Computed values

[rSCAN] cesium thallium magnesium chloride (CsTlMg2Cl6) (space group P-6m2) (remark: doubtful: it includes the strain energy of another functional's geometry): formation energy referenced to the P63/mmc phases of CsMgCl3 and TlMgCl3 = 4.705 meV atom⁻¹